DFT results

According to HSE06, a hafnium–chlorine defect pair (Hf_Al–Cl_O) in α-aluminum oxide [R-3c] (charge +1, spin 1/2, about C1 symmetry, nucleus: Al with 5 O at 1.77 to 2.04 Å and 1 Cl at 2.13 Å, 4.06 Å from the atom with the most spin) (remark: the isotropic part lacks core polarization) has an a_iso(²⁷Al) of 46.8 MHz and a ²⁷Al dipolar hyperfine coupling b (A∥ = a_iso + 2b) of 2.36 MHz.
According to PBEsol on HSE06 geometries, a magnesium–magnesium defect pair (Mg_Al–Mg_Al) in 2H-aluminum nitride (charge 0, spin 1, about Cs symmetry, nucleus: Al with 4 N at 1.86 to 1.90 Å, 1.87 Å from the atom with the most spin, mean of 2 alike) (remark: the isotropic part lacks core polarization) has an a_iso(²⁷Al) of -9.79 MHz and a ²⁷Al dipolar hyperfine coupling b (A∥ = a_iso + 2b) of 0.29 MHz.